Computed values

With r2SCAN+rVV10, we obtain for Rb2HgTcCl6 (space group C2/m) a separation of the two highest valence bands in the VBM spin channel of 0.14 eV.
Calculations on BaNb10SiO19 (space group P63) with r²SCAN yield a separation of the two highest valence bands in the VBM spin channel of 0.00 eV.
Calculations on Ag3Mg2USe6 (space group C2/m) with r²SCAN yield a separation of the two highest valence bands in the VBM spin channel of 0.00 eV.
With r2SCAN+rVV10, we obtain for CsCrP2Se2S5 (space group C2) a separation of the two highest valence bands in the VBM spin channel of 0.04 eV.
Calculations on Cu2TcBr6 (space group R-3) with r2SCAN+rVV10 yield a separation of the two highest valence bands in the VBM spin channel of 0.00 eV.
Calculations on NaRhF5 (space group C2/c) with r²SCAN yield a separation of the two highest valence bands in the VBM spin channel of 0.29 eV.
With r2SCAN+U, we obtain for Cs2CrIF6 (space group I4/mmm) a separation of the two highest valence bands in the VBM spin channel of 0.26 eV and an absolute energy difference between the majority- and minority-spin VBMs of 0.71 eV.
Calculations on Mg2WMoO6 (space group P1) with r2SCAN+U yield a separation of the two highest valence bands in the VBM spin channel of 0.57 eV.
Calculations on SrMnF5 (space group C2/c) with r2SCAN+U yield a separation of the two highest valence bands in the VBM spin channel of 1.41 eV.
With r2SCAN+U, we obtain for K3Sr2UO6 (space group C2/m) a separation of the two highest valence bands in the VBM spin channel of 1.54 eV and an absolute energy difference between the majority- and minority-spin VBMs of 1.48 eV.
Calculations on black dioptase (CuSiO3) (space group R-3) with r²SCAN yield a separation of the two highest valence bands in the VBM spin channel of 0.00 eV.
Calculations on ReP2H8Br6 (space group Fm-3m) with r2SCAN+rVV10 yield a separation of the two highest valence bands in the VBM spin channel of 0.00 eV.
Calculations on Rb2NpI4Cl2 (space group C2/m) with r2SCAN+rVV10 yield a separation of the two highest valence bands in the VBM spin channel of 0.11 eV.
Calculations on CsBeCrSe3 (space group Cmcm) with r2SCAN+rVV10 yield a separation of the two highest valence bands in the VBM spin channel of 0.01 eV.
With r2SCAN+rVV10, we obtain for Rb2OsBr5Cl (space group I4mm) a separation of the two highest valence bands in the VBM spin channel of 0.43 eV.
Calculations on Cs3Ce2ScS6 (space group C2/m) with r2SCAN+rVV10 yield a separation of the two highest valence bands in the VBM spin channel of 0.00 eV and an absolute energy difference between the majority- and minority-spin VBMs of 2.00 eV.
Calculations on MnGeO4 (space group Cmmm) with r2SCAN+U yield a separation of the two highest valence bands in the VBM spin channel of 0.44 eV.
Calculations on CsLiPu2Se4 (space group Cmcm) with r2SCAN+rVV10 yield a separation of the two highest valence bands in the VBM spin channel of 0.00 eV.
Calculations on Cs2AgHgCl6 (space group I4/mmm) with r2SCAN+rVV10 yield a separation of the two highest valence bands in the VBM spin channel of 0.51 eV.
With r2SCAN+U+rVV10, we obtain for TlNiCrCl6 (space group P312) a separation of the two highest valence bands in the VBM spin channel of 0.27 eV.
Calculations on AgCu2MgO2(SeO4)2 (space group P1) with r²SCAN yield a separation of the two highest valence bands in the VBM spin channel of 0.07 eV.
Calculations on Na2CeNpTe4 (space group P2/m) with r2SCAN+rVV10 yield a separation of the two highest valence bands in the VBM spin channel of 0.08 eV and an absolute energy difference between the majority- and minority-spin VBMs of 0.91 eV.
Calculations on natisite-type lithium vanadyl silicate with r2SCAN+U yield a separation of the two highest valence bands in the VBM spin channel of 0.00 eV.
Calculations on CrSnAsO6 (space group P42nm) with r2SCAN+U yield a separation of the two highest valence bands in the VBM spin channel of 0.00 eV.